Calculated properties

PdPt4Ni3 (#139)
functional: PET-OMat-S (machine-learned potential)
bulk modulus: 208 GPa

Sr2BiI (#166)
functional: DFT-PBEsol
volume: 39 Å³ per atom

CaK2I4 (C2/m)
functional: DFT-r2SCAN
lowest optical phonon at the zone centre (negative if imaginary): 35.52 cm⁻¹

Cs2FeBrF6 (I4/mmm), spins ferromagnetic
functional: WC
largest spin moment on one atom: 3.910 μB

AgCu4 (P42/m)
functional: EAM (force field)
volume: 13 Å³ per atom

ordered Cd0.125Zn0.875Te (#160)
functional: Stillinger-Weber (force field)
remark: without LO-TO splitting
highest zone-center phonon: 277 cm⁻¹

LaCuSe2 (#194)
functional: TASK
onset of strong absorption (10 per μm): 3.189 eV
reflectance at 589 nm: 14.73 %
refractive index at 589 nm: 2.245
extinction coefficient at 589 nm: 0.000
refractive index at 193 nm: 2.096
extinction coefficient at 193 nm: 1.344

Mn2IrRh2PtAl2 (#82)
functional: DFT-HSE06
magnetic moment: 1.2 μB per atom